Computed values

According to ωB97M(2) with measured sublimation enthalpies, the molybdenum film growth reaction MoO2Cl2(g) + 3 H2(g) → Mo(s) + 2 HCl(g) + 2 H2O(g) (remark: the same calculation in ωB97M-V missed its lab check) has a ΔHr at 298 K of -0.21 eV.
According to ωB97M-V with measured sublimation enthalpies, the reaction RuF5(g) + 5/3 NH3(g) → Ru(s) + 5/6 N2(g) + 5 HF(g) (remark: this method missed its lab check) has a ΔHr at 298 K of -4.86 eV.
According to ωB97M-V with measured sublimation enthalpies and rev-vdW-DF2's formation energy of the solid, the reaction Co(acac)2(g) + 3 AlH(CH3)2(g) → CoAl(s) + 2 AlH2(CH3)(g) + 2 CH2CCHCCH(g) + 4 CO(g) + 17/2 H2(g) (acac: acetylacetonate) (remark: this method missed its lab check) has a ΔHr at 298 K of 12.98 eV.
At the CCSD(T) with measured sublimation enthalpies level, the reaction Ir(C2H4)2Cp(g) + 9/2 N2H4(g) → Ir(s) + 9 HCN(g) + 11 H2(g) shows a ΔHr at 298 K of 5.51 eV.